{"compound": "diamond cubic Si", "space_group": "Fd-3m", "system": "interstitial Mg, charge +2, Td symmetry", "method": "r2SCAN", "mean distance from Mg to 4 Si neighbours (for the defect's Mg, 64-site cell, one k-point) [Å]": 2.499, "net spin moment [μB]": 0}